DFT results

Calculations on HCl adsorbed on amorphous SiO2 with 2.1 OSiMe3 and 2.1 OH per nm² (coverage 0.69 per nm², intact) with RPBE-D3//r²SCAN+rVV10 (remark: not checked against measurements; one small patch, and a learned potential made the glass; the surface is metastable, as it has a lower form) yield an adsorption energy, defined as E(adsorbate/surface) − E(surface) − E(free adsorbate) of -0.37 eV.
With HSE06+rVV10 on r²SCAN+rVV10 geometries, we obtain for single Y atom on freestanding pristine monolayer 1T-PtSe2 (remark: the same calculation in r2SCAN+rVV10 missed its lab check) a binding strength at the deepest site, measured from the isolated atom (positive if bound) of 6.05 eV.
Calculations on gaseous MoO3 (name: molybdenum trioxide) with ωB97M-V//ωB97X-D3(BJ) yield a Mo 4d component of the MO hosting the attached electron after geometry relaxation of the anion of 52 %, a Mo 5s component of the MO hosting the attached electron after geometry relaxation of the anion of 24 %, an O 2p component of the MO hosting the attached electron after geometry relaxation of the anion of 17 %, a contribution from outside the free atoms' occupied shells to the extra electron's orbital in the optimised anion of 7 % and a r_rms (added-electron orbital, anion at its optimized geometry) of 1.5 Å.
Calculations on aluminum- and yttrium-doped Pca2_1 ZrO2 with the two dopants on 6.25% and 6.25% of the cation sites respectively and 3.12% of the O sites vacant for charge compensation (stress-free, one quasi-random Zr28Al2Y2O62 cell, single domain, axis 1 the long one and 3 along the polarization as counted from fluorite) with PBEsol (remark: not checked against measurements; a more distorted form of the stress-free polar phase is lower) yield a stiffness coefficient C11 of 295 GPa, a stiffness coefficient C22 of 349 GPa, a stiffness coefficient C33 of 330 GPa, a stiffness coefficient C23 of 120 GPa, a stiffness coefficient C13 of 99 GPa and a stiffness coefficient C12 of 129 GPa.
With HSE06, we obtain for Si on N's site next to a vacancy of N in β-Si3N4 [P63/m] (charge -3, spin 1/2, on the N site with 3 Si at a mean 1.74 Å and the N site with 3 Si at a mean 1.74 Å, about C1 symmetry, nucleus: Si with 3 Si at 2.18 to 2.20 Å, part of the defect, 3.39 Å from the atom with the most spin) a Voronoi spin population of the atom of 0.042 electrons, a l = 0 projected spin population in the atom's PAW sphere of -0.002 electrons, a p-orbital spin population in the atom's PAW sphere of -0.005 electrons and a d-orbital spin population in the atom's PAW sphere of 0.011 electrons.
With r2SCAN, we obtain for an O atom (bonded to 3 Ga; 3.72 Å from the defect) at interstitial H (charge -1; as a hydroxyl; nearest metals Zn at 2.4 Å, Ga at 2.5 Å, Zn at 2.6 Å, Ga at 2.7 Å and Zn at 2.7 Å) in a-In–Ga–Zn–O with cation ratio In:Ga:Zn = 1:2:1 (remark: not checked against measurements; a learned potential made the glass; it may ionize in a larger cell; metals trap two of the electrons, and in HSE06 such forms are almost never as stable as charge +1; without the cell's charged background, about 0.2 eV higher per unit of positive charge; with the core hole its sign may differ) an initial-state chemical shift of the O 1s binding energy from its mean in the defect-free film of 0.78 eV and an initial-state O 1s core-level binding energy shift relative to the same atom in the defect-free structure of 0.10 eV.
Calculations on Mo-site Te in free-standing 2H-MoTe2 single layer with rev-vdW-DF2 yield a stable defect charge q (E_F = midgap) of 0.00 e.
With HSE06 + Boltzmann transport with a constant mean free path, we obtain for Hf2Al [I4/mcm] (r2SCAN structure) (remark: not checked against measurements) an orbital MR (B ⊥ I, Bλ = 100 T nm, three-axis average) of 1.7 %, an orbital MR (B ⊥ I, Bλ = 1000 T nm, three-axis average) of 35 %, a relative resistivity change from orbital motion in a longitudinal magnetic field, averaged over three axes at Bℓ = 100 T nm of 1.0 % and a relative resistivity change from orbital motion in a longitudinal magnetic field, averaged over three axes at Bℓ = 1000 T nm of 17 %.
Calculations on SrAu5 [P6/mmm, No. 191] (r2SCAN structure) with HSE06 + Boltzmann transport with a constant mean free path (remark: not checked against measurements) yield an orbital MR (B ⊥ I, Bλ = 100 T nm, three-axis average) of 3.4 %, an orbital MR (B ⊥ I, Bλ = 1000 T nm, three-axis average) of 63 %, a relative resistivity change from orbital motion in a longitudinal magnetic field, averaged over three axes at Bℓ = 100 T nm of 1.7 % and a relative resistivity change from orbital motion in a longitudinal magnetic field, averaged over three axes at Bℓ = 1000 T nm of 28 %.
With r2SCAN, we obtain for an O atom (bonded to 2 In and 2 Ga at 1.99 to 2.27 Å) in low-density non-crystalline InGaZnO4 (mass density 4.75 g/cm³) (defect-free, quenched sample 5) (remark: such values missed their lab check; a learned potential made the glass) a ¹⁷O quadrupolar coupling constant C_Q of 2.41 MHz and an asymmetry parameter η of the electric field gradient tensor of 0.70.
With HSE06, we obtain for PtSn4 [Ccce, No. 68] (r2SCAN structure, axes c < a < b) an average Fermi velocity of 7.83 ×10⁵ m/s.
With PBEsol on r²SCAN geometries, we obtain for the γ-line for a rigid shift of 1/2[1-11] on the (110) plane of RuAl [Pm-3m, No. 221] (under 2% compressive biaxial strain in the plane) (remark: not checked against measurements) an unstable stacking fault energy γ_usf with relaxation only normal to the slip plane of 1136 mJ/m² and a GSFE at full slip (normal relaxation only) of 598 mJ/m².
With harmonic transition-state theory on RPBE//rev-vdW-DF2, we obtain for the reaction H2* → 2 H* on Ru(0001) precovered with 1.9 acac per nm² (1.59 nm² cell, acac: acetylacetonate) (remark: an adsorbed state may be short-lived) a log10 of the forward rate constant in s⁻¹ at 200 °C of 12.8, a log10 of the forward rate constant in s⁻¹ at 300 °C of 12.9 and a log10 of the forward rate constant in s⁻¹ at 400 °C of 13.0.
With ωB97M-V//PBE0-D3(BJ), we obtain for the gas-phase reaction ZnHI → Zn + HI (remark: not checked against measurements; spin-contaminated) an enthalpy of activation at 298 K (one step) of 271.8 kJ/mol, a one-step free-energy barrier, ΔG‡, at T = 298 K and p = 1 bar of 266 kJ/mol, a one-step free-energy barrier, ΔG‡, at T = 500 K and p = 1 bar of 263 kJ/mol and a one-step free-energy barrier, ΔG‡, at T = 700 K and p = 1 bar of 260 kJ/mol.
Calculations on the reaction Hthd → C11H19O2* + H* (by C-H scission, with the H going to the surface's N; Hthd = 2,2,6,6-tetramethyl-3,5-heptanedione (enol)) on bare TiN(100) (1.78 nm² cell) with r²SCAN+rVV10 (remark: this method missed its lab check on barriers) yield an activation barrier from the adsorbed state of 2.04 eV and a saddle-point energy relative to the isolated reactants of -0.33 eV.
Calculations on the gas-phase electron-impact dissociative ionization In(PH3) + e⁻ → In⁺ + PH3 + 2e⁻ with PBE0-D3(BJ)//ωB97X-D3(BJ) (remark: not checked against measurements) yield a thermodynamic threshold (T = 0 K) of 5.99 eV.
Calculations on the cleavage of the Si–H bond in the SiH2(GeH3)–H cluster model of SiGe by HF2⁻ in aqueous solution (3 further explicit waters, etchant at 1 mol/L, associative path) with DLPNO-CCSD(T)/CBS//B3LYP-D4 plus ωB97M-V/SMD solvation (remark: this method missed its lab check) yield an activation free energy at 25 °C (largest rise from the reactants or any earlier minimum) of 81.1 kJ/mol and a base-10 logarithm of the per-bond Eyring rate in s⁻¹ at 25 °C and an etchant concentration of 1 mol L⁻¹ of -1.4.
Calculations on Zr-substituted anatase TiO2 (4 Zr on Ti sites per 8 formula units) (one quasi-random cell, stress-free, space group P21, the ideal anatase cell's axes a ≤ b, single domain at 0 K and fixed strain) with r²SCAN+rVV10 with PBEsol's Born charges and ε∞ (remark: this method missed its lab check; functionals disagree on how polar it is; the cell is polar, so this may be a frozen ferroelectric's response) yield a lowest principal static dielectric constant of 18.1, a middle eigenvalue of the static dielectric tensor of 37.0 and a maximum principal static relative permittivity of 63.6.
With r2SCAN, we obtain for an O atom (neighbours Ga at 1.89 Å (which has 4 O), Zn at 2.02 Å (4 O), In at 2.27 Å (6 O), In at 2.35 Å (6 O)) in a-In–Ga–Zn–O with cation ratio In:Ga:Zn = 2:1:1 (defect-free, quenched sample 6) (remark: not checked against measurements; a learned potential made the glass) an initial-state chemical shift of the O 1s binding energy from its mean in the defect-free film of 0.05 eV.
With transition-state theory on r²SCAN+rVV10, we obtain for the reaction Ru(tmm)(CO)3 → C7H5O3Ru* + H* (by C-H scission; Ru(tmm)(CO)3 = tricarbonyl(trimethylenemethane)ruthenium) on bare (111) face of platinum (1.07 nm² cell, gas at 10 Pa) (remark: this method missed its lab check on sticking probabilities; assumes that the H is carried off; its electronic state is in doubt; the adsorbed molecule has a nearly broken bond; with estimated vibrations) a log10 of net reaction events per site per second at 150 °C, disregarding competing reactions of 3.0, a log10 of net reaction events per site per second at 250 °C, disregarding competing reactions of 4.1, a log10 of net reaction events per site per second at 350 °C, disregarding competing reactions of 4.1 and a log10 of net reaction events per site per second at 450 °C, disregarding competing reactions of 4.1.
Calculations on As on Ga's site in wurtzite GaN [P63mc] (charge +2, no free-carrier scattering, 1e20 defects/cm³, 300 K, relaxation-time approximation) with PBEsol (partly with r²SCAN force constants) + T-matrix and Boltzmann transport (remark: the same calculation in r2SCAN missed its lab check on dopants that give free carriers; the defect's scattering is probably a little low) yield a phonon frequency at 50% thermal conductivity accumulation of 2.5 THz and a Λ_ph at 50% cumulative κ_ph of 630 nm.
Calculations on N_S in free-standing monolayer 2H-WS2 under 2% biaxial tensile strain with HSE06 yield a q_max (stable charge states) of 0.00 e and a stable charge state, min. of -1 e.
With CCSD(T)//ωB97X-D3(BJ), we obtain for gaseous SOF (name: fluorooxosulfur) an EA (adiabatic) of 1.35 eV.
With HSE06 on r²SCAN geometries, we obtain for a Ga atom (bonded to 4 O; 3.06 Å from the defect) at interstitial H (charge -1; as H on metal; nearest metals Zn at 1.7 Å, Ga at 1.7 Å, Zn at 2.8 Å, Zn at 2.9 Å and Ga at 3.1 Å) in a-In–Ga–Zn–O with cation ratio In:Ga:Zn = 5:1:3 (remark: such values missed their lab check; a learned potential made the glass; usually not the lowest form at this charge; includes a lasting rearrangement of the glass) a ⁷¹Ga QCC (C_Q) of -10.5 MHz.